| Formula | Space group | System | Theory | Remark | Result |
|---|---|---|---|---|---|
| bixbyite In₂O₃ | - | potassium diffusing interstitially, path: the lowest for long-range travel, charge +1 | DFT (PBEsol) | a rival form or path lies close; not checked against measurements | ΔV_m (> 0 if the migration barrier rises under compression) 3.0 Å3; strain derivative of the migration barrier for biaxial strain in the (001) plane (tensile positive), minimum over orientations -95 meV/%; strain derivative of the migration barrier for biaxial strain in the (001) plane (tensile positive), maximum over orientations 20 meV/%; lowest (signed) strain coefficient of the migration energy among orientations, under uniaxial tension along [110] -32 meV/%; (∂E_m/∂ε)_max over orientations, uniaxial stress along [110], tension positive 42 meV/% |
| 4H-CSi | - | ruthenium diffusing interstitially, path: the lowest for long-range travel within one plane, charge 0 | DFT (PBEsol) | a rival form or path lies close; not checked against measurements | ΔV_m (> 0 if the migration barrier rises under compression) 4.1 Å3; biaxial strain sensitivity of the activation energy for migration, (001) plane, tension positive -265 meV/%; lowest (signed) strain coefficient of the migration energy among orientations, under uniaxial tension along [100] -181 meV/%; (∂E_m/∂ε)_max over orientations, uniaxial stress along [100], tension positive 27 meV/% |
| diamond-cubic Ge | - | tantalum diffusing interstitially, path: the lowest for long-range travel, charge +2 | DFT (r2SCAN) | this method missed its lab check | ΔV_m (> 0 if the migration barrier rises under compression) 14.7 Å3; biaxial strain sensitivity of the activation energy for migration, (001) plane, tension positive -86 meV/%; lowest (signed) strain coefficient of the migration energy among orientations, under uniaxial tension along [110] -51 meV/%; (∂E_m/∂ε)_max over orientations, uniaxial stress along [110], tension positive -33 meV/% |
| bcc W | - | tungsten-vacancy-assisted migration of tungsten-site indium, path: the lowest for long-range travel | DFT (r2SCAN) | the same calculation in PBEsol missed its lab check | ΔV_m (> 0 if the migration barrier rises under compression) 0.9 Å3; strain derivative of the migration barrier for biaxial strain in the (110) plane (tensile positive), minimum over orientations -99 meV/%; strain derivative of the migration barrier for biaxial strain in the (110) plane (tensile positive), maximum over orientations 70 meV/%; lowest (signed) strain coefficient of the migration energy among orientations, under uniaxial tension along [100] -14 meV/%; (∂E_m/∂ε)_max over orientations, uniaxial stress along [100], tension positive 2 meV/% |
| diamond cubic Si | Fd-3m | Ar migration by the interstitial mechanism, path: the lowest for long-range travel, charge 0 | DFT (PBEsol) | a rival form or path lies close; the same calculation in r2SCAN missed its lab check | ΔV_m (> 0 if the migration barrier rises under compression) -0.6 Å3; biaxial strain sensitivity of the activation energy for migration, (001) plane, tension positive 4 meV/%; lowest (signed) strain coefficient of the migration energy among orientations, under uniaxial tension along [110] -71 meV/%; (∂E_m/∂ε)_max over orientations, uniaxial stress along [110], tension positive 75 meV/% |
| HfZrO4 | Pc | Mg migration by the interstitial mechanism, an ordered alloy, path: the lowest for long-range travel along one line, charge +2 | DFT (r2SCAN) | a rival form or path lies close; not checked against measurements | ΔV_m (> 0 if the migration barrier rises under compression) -1.7 Å3; biaxial strain sensitivity of the activation energy for migration, (001) plane, tension positive 44 meV/%; slope of the hopping barrier versus tensile strain for uniaxial loading along [100] 4 meV/% |
| GaInO₄Zn | P2/m | boron diffusing interstitially, with its cations ordered, path: the lowest for long-range travel along one line, charge +3 | hybrid DFT (HSE06) | a rival form or path lies close; not checked against measurements | ΔV_m (> 0 if the migration barrier rises under compression) 2.8 Å3; biaxial strain sensitivity of the activation energy for migration, (001) plane, tension positive -23 meV/%; slope of the hopping barrier versus tensile strain for uniaxial loading along [100] -32 meV/% |
| zinc-blende GaAs | F-43m | Al migration by the vacancy mechanism, path: the lowest for long-range travel, on Ga's site, paired with a vacancy of Ga, charge -3 | DFT (r2SCAN) | a rival form or path lies close; this method missed its lab check | ΔV_m (> 0 if the migration barrier rises under compression) 1.2 Å3; strain derivative of the migration barrier for biaxial strain in the (001) plane (tensile positive), minimum over orientations -50 meV/%; strain derivative of the migration barrier for biaxial strain in the (001) plane (tensile positive), maximum over orientations 81 meV/%; lowest (signed) strain coefficient of the migration energy among orientations, under uniaxial tension along [110] -27 meV/%; (∂E_m/∂ε)_max over orientations, uniaxial stress along [110], tension positive 55 meV/% |
| CuAu-I ordered As₂GaIn | - | phosphorus diffusing interstitially, an ordered alloy, path: the lowest for long-range travel within one plane, charge +1 | DFT (r2SCAN) | a rival form or path lies close; not checked against measurements | ΔV_m (> 0 if the migration barrier rises under compression) -4.0 Å3; biaxial strain sensitivity of the activation energy for migration, (001) plane, tension positive 101 meV/%; lowest slope of migration energy versus tensile strain among orientations, uniaxial stress along [100] (tetragonal axes) 33 meV/%; max. dE_m/dε over orientations (uniaxial stress ∥ [100], tetragonal cell, tensile ε > 0) 67 meV/% |
| ferroelectric orthorhombic HfO₂ | - | silver diffusing interstitially, path: the lowest for long-range travel along one line, charge +1 | DFT (PBEsol) | a rival form or path lies close; not checked against measurements | ΔV_m (> 0 if the migration barrier rises under compression) 2.1 Å3; biaxial strain sensitivity of the activation energy for migration, (001) plane, tension positive -95 meV/%; slope of the hopping barrier versus tensile strain for uniaxial loading along [100] -91 meV/% |
| beta-Ga₂O₃ | - | chlorine diffusing interstitially, path: the lowest for long-range travel along one line, charge +1 | DFT (PBEsol) | a rival form or path lies close; not checked against measurements | ΔV_m (> 0 if the migration barrier rises under compression) -2.3 Å3; biaxial strain sensitivity of the activation energy for migration, (001) plane, tension positive 15 meV/%; slope of the hopping barrier versus tensile strain for uniaxial loading along [100] -63 meV/% |
| fcc Cu | - | copper-vacancy-assisted migration of copper-site aluminum, path: the lowest for long-range travel | DFT (PBEsol) | a rival form or path lies close; this method missed its lab check | ΔV_m (> 0 if the migration barrier rises under compression) 1.6 Å3; strain derivative of the migration barrier for biaxial strain in the (111) plane (tensile positive), minimum over orientations -24 meV/%; strain derivative of the migration barrier for biaxial strain in the (111) plane (tensile positive), maximum over orientations -17 meV/%; lowest (signed) strain coefficient of the migration energy among orientations, under uniaxial tension along [100] -63 meV/%; (∂E_m/∂ε)_max over orientations, uniaxial stress along [100], tension positive 29 meV/% |
| N₂OSi₂ | Cmc2₁ | hydrogen diffusing interstitially, path: the lowest for long-range travel along one line, charge +1 | DFT (r2SCAN) | a rival form or path lies close; not checked against measurements | ΔV_m (> 0 if the migration barrier rises under compression) 4.3 Å3; biaxial strain sensitivity of the activation energy for migration, (001) plane, tension positive -49 meV/%; slope of the hopping barrier versus tensile strain for uniaxial loading along [100] 16 meV/% |
| Pt | Fm-3m | carbon diffusing interstitially, path: the lowest for long-range travel | RPBE | the same calculation in PBEsol missed its lab check | ΔV_m (> 0 if the migration barrier rises under compression) 0.1 Å3; strain derivative of the migration barrier for biaxial strain in the (111) plane (tensile positive), minimum over orientations -129 meV/%; strain derivative of the migration barrier for biaxial strain in the (111) plane (tensile positive), maximum over orientations 41 meV/%; slope of the hopping barrier versus tensile strain for uniaxial loading along [100] 0 meV/% |
| rutile GeO₂ | - | oxygen-vacancy-assisted migration of oxygen-site fluorine, path: the lowest for long-range travel, charge +1 | DD-r²SCAN | a rival form or path lies close; not checked against measurements | ΔV_m (> 0 if the migration barrier rises under compression) 13.7 Å3; biaxial strain sensitivity of the activation energy for migration, (001) plane, tension positive -417 meV/%; slope of the hopping barrier versus tensile strain for uniaxial loading along [100] -109 meV/% |
| anatase O₂Ti | - | chlorine diffusing interstitially, path: the lowest for long-range travel within one plane, charge +1 | DFT (r2SCAN) | a rival form or path lies close; not checked against measurements | ΔV_m (> 0 if the migration barrier rises under compression) 4.7 Å3; biaxial strain sensitivity of the activation energy for migration, (001) plane, tension positive 16 meV/%; lowest (signed) strain coefficient of the migration energy among orientations, under uniaxial tension along [100] -134 meV/%; (∂E_m/∂ε)_max over orientations, uniaxial stress along [100], tension positive 147 meV/% |
| hexagonal La₂O₃ | P-3m1 | argon diffusing interstitially, path: the lowest for long-range travel within one plane, charge 0 | hybrid DFT (HSE06) | a rival form or path lies close; not checked against measurements | ΔV_m (> 0 if the migration barrier rises under compression) 24.8 Å3; biaxial strain sensitivity of the activation energy for migration, (001) plane, tension positive 261 meV/%; lowest (signed) strain coefficient of the migration energy among orientations, under uniaxial tension along [100] -26 meV/%; (∂E_m/∂ε)_max over orientations, uniaxial stress along [100], tension positive 152 meV/% |
| Al | Fm-3m | nitrogen diffusing interstitially, path: the lowest for long-range travel | DFT (r2SCAN) | the same calculation in PBEsol missed its lab check | ΔV_m (> 0 if the migration barrier rises under compression) -1.1 Å3; strain derivative of the migration barrier for biaxial strain in the (111) plane (tensile positive), minimum over orientations -13 meV/%; strain derivative of the migration barrier for biaxial strain in the (111) plane (tensile positive), maximum over orientations 18 meV/%; lowest (signed) strain coefficient of the migration energy among orientations, under uniaxial tension along [100] -21 meV/%; (∂E_m/∂ε)_max over orientations, uniaxial stress along [100], tension positive 48 meV/% |
| C | Fd-3m | Pd migration by the interstitial mechanism, path: the lowest for long-range travel, charge 0 | DFT (r2SCAN) | this method missed its lab check | ΔV_m (> 0 if the migration barrier rises under compression) 0.1 Å3; strain derivative of the migration barrier for biaxial strain in the (001) plane (tensile positive), minimum over orientations -28 meV/%; strain derivative of the migration barrier for biaxial strain in the (001) plane (tensile positive), maximum over orientations 15 meV/%; lowest (signed) strain coefficient of the migration energy among orientations, under uniaxial tension along [110] -374 meV/%; (∂E_m/∂ε)_max over orientations, uniaxial stress along [110], tension positive 376 meV/% |
| monoclinic ZrO2 | P21/c | F migration by the vacancy mechanism, path: the lowest for long-range travel within one plane, on O's site, paired with a vacancy of O, charge +3 | DFT (PBEsol) | the pair may not be bound; a rival form or path lies close; not checked against measurements | ΔV_m (> 0 if the migration barrier rises under compression) -3.2 Å3; biaxial strain sensitivity of the activation energy for migration, (001) plane, tension positive 15 meV/%; slope of the hopping barrier versus tensile strain for uniaxial loading along [100] 10 meV/% |
| cubic InP | F-43m | germanium diffusing interstitially, path: the lowest for long-range travel, charge +2 | DFT (PBEsol) | the same calculation in r2SCAN missed its lab check | ΔV_m (> 0 if the migration barrier rises under compression) 2.9 Å3; biaxial strain sensitivity of the activation energy for migration, (001) plane, tension positive -11 meV/%; lowest (signed) strain coefficient of the migration energy among orientations, under uniaxial tension along [110] -31 meV/%; (∂E_m/∂ε)_max over orientations, uniaxial stress along [110], tension positive 20 meV/% |
| wurtzite AlN | - | aluminum-vacancy-assisted migration of aluminum-site silicon, path: the lowest for long-range travel within one plane, charge -2 | hybrid DFT (HSE06) | a rival form or path lies close; not checked against measurements | ΔV_m (> 0 if the migration barrier rises under compression) -4.6 Å3; biaxial strain sensitivity of the activation energy for migration, (001) plane, tension positive 106 meV/%; lowest (signed) strain coefficient of the migration energy among orientations, under uniaxial tension along [100] -13 meV/%; (∂E_m/∂ε)_max over orientations, uniaxial stress along [100], tension positive 139 meV/% |
| wurtzite GaN | P6₃mc | gallium-vacancy-assisted migration of gallium-site tin, path: the lowest for long-range travel within one plane, charge -2 | DFT (PBEsol) | a rival form or path lies close; not checked against measurements | ΔV_m (> 0 if the migration barrier rises under compression) 0.9 Å3; biaxial strain sensitivity of the activation energy for migration, (001) plane, tension positive -27 meV/%; lowest (signed) strain coefficient of the migration energy among orientations, under uniaxial tension along [100] -30 meV/%; (∂E_m/∂ε)_max over orientations, uniaxial stress along [100], tension positive 3 meV/% |
| Rh | Fm-3m | Ru migration by the vacancy mechanism, path: the lowest for long-range travel, on Rh's site, paired with a vacancy of Rh | RPBE | a rival form or path lies close; the same calculation in PBEsol missed its lab check | ΔV_m (> 0 if the migration barrier rises under compression) 3.5 Å3; strain derivative of the migration barrier for biaxial strain in the (111) plane (tensile positive), minimum over orientations -92 meV/%; strain derivative of the migration barrier for biaxial strain in the (111) plane (tensile positive), maximum over orientations -65 meV/%; lowest (signed) strain coefficient of the migration energy among orientations, under uniaxial tension along [100] -118 meV/%; (∂E_m/∂ε)_max over orientations, uniaxial stress along [100], tension positive 27 meV/% |
| C-type O₃Y₂ | - | germanium diffusing interstitially, path: the lowest for long-range travel, charge 0 | DFT (r2SCAN) | a rival form or path lies close; not checked against measurements | ΔV_m (> 0 if the migration barrier rises under compression) 1.3 Å3; strain derivative of the migration barrier for biaxial strain in the (001) plane (tensile positive), minimum over orientations -148 meV/%; strain derivative of the migration barrier for biaxial strain in the (001) plane (tensile positive), maximum over orientations 146 meV/%; lowest (signed) strain coefficient of the migration energy among orientations, under uniaxial tension along [110] -86 meV/%; (∂E_m/∂ε)_max over orientations, uniaxial stress along [110], tension positive 99 meV/% |
| fluorite-type CoSi₂ | Fm-3m | cobalt-vacancy-assisted migration of cobalt-site ruthenium, path: the lowest for long-range travel | DFT (PBEsol) | a rival form or path lies close; not checked against measurements | ΔV_m (> 0 if the migration barrier rises under compression) 5.1 Å3; strain derivative of the migration barrier for biaxial strain in the (001) plane (tensile positive), minimum over orientations -237 meV/%; strain derivative of the migration barrier for biaxial strain in the (001) plane (tensile positive), maximum over orientations 91 meV/%; lowest (signed) strain coefficient of the migration energy among orientations, under uniaxial tension along [100] -102 meV/%; (∂E_m/∂ε)_max over orientations, uniaxial stress along [100], tension positive 102 meV/% |
| Ta | Im-3m | tantalum-vacancy-assisted migration of tantalum-site copper, path: the lowest for long-range travel | DFT (r2SCAN) | the same calculation in PBEsol missed its lab check | ΔV_m (> 0 if the migration barrier rises under compression) 2.3 Å3; biaxial strain sensitivity of the activation energy for migration, (110) plane, tension positive -28 meV/%; slope of the hopping barrier versus tensile strain for uniaxial loading along [100] -7 meV/% |
| rocksalt NTi | - | nitrogen-vacancy-assisted migration of nitrogen-site carbon, path: the lowest for long-range travel | RPBE | a rival form or path lies close; not checked against measurements | ΔV_m (> 0 if the migration barrier rises under compression) 4.6 Å3; strain derivative of the migration barrier for biaxial strain in the (001) plane (tensile positive), minimum over orientations -322 meV/%; strain derivative of the migration barrier for biaxial strain in the (001) plane (tensile positive), maximum over orientations -13 meV/%; lowest (signed) strain coefficient of the migration energy among orientations, under uniaxial tension along [100] -131 meV/%; (∂E_m/∂ε)_max over orientations, uniaxial stress along [100], tension positive 121 meV/% |
| fcc Ir | - | iridium-vacancy-assisted migration of iridium-site aluminum, path: the lowest for long-range travel | RPBE | the same calculation in PBEsol missed its lab check | ΔV_m (> 0 if the migration barrier rises under compression) 2.5 Å3; strain derivative of the migration barrier for biaxial strain in the (111) plane (tensile positive), minimum over orientations -139 meV/%; strain derivative of the migration barrier for biaxial strain in the (111) plane (tensile positive), maximum over orientations -55 meV/%; lowest (signed) strain coefficient of the migration energy among orientations, under uniaxial tension along [100] -132 meV/%; (∂E_m/∂ε)_max over orientations, uniaxial stress along [100], tension positive 31 meV/% |
| bcc Mo | - | carbon diffusing interstitially, path: the lowest for long-range travel | DFT (PBEsol) | this method missed its lab check | ΔV_m (> 0 if the migration barrier rises under compression) 0.9 Å3; strain derivative of the migration barrier for biaxial strain in the (110) plane (tensile positive), minimum over orientations -62 meV/%; strain derivative of the migration barrier for biaxial strain in the (110) plane (tensile positive), maximum over orientations 72 meV/%; lowest (signed) strain coefficient of the migration energy among orientations, under uniaxial tension along [100] -66 meV/%; (∂E_m/∂ε)_max over orientations, uniaxial stress along [100], tension positive 110 meV/% |
| alpha-Al₂O₃ | R-3c | oxygen-vacancy-assisted migration of oxygen-site sulfur, path: the lowest for long-range travel, charge +2 | DFT (r2SCAN) | a rival form or path lies close; not checked against measurements | ΔV_m (> 0 if the migration barrier rises under compression) 4.2 Å3; biaxial strain sensitivity of the activation energy for migration, (001) plane, tension positive -198 meV/%; lowest (signed) strain coefficient of the migration energy among orientations, under uniaxial tension along [100] -108 meV/%; (∂E_m/∂ε)_max over orientations, uniaxial stress along [100], tension positive -34 meV/% |
| C54 Si₂Ti | - | carbon diffusing interstitially, path: the lowest for long-range travel along one line | RPBE | a rival form or path lies close; not checked against measurements | ΔV_m (> 0 if the migration barrier rises under compression) 6.4 Å3; biaxial strain sensitivity of the activation energy for migration, (001) plane, tension positive -237 meV/%; slope of the hopping barrier versus tensile strain for uniaxial loading along [100] -69 meV/% |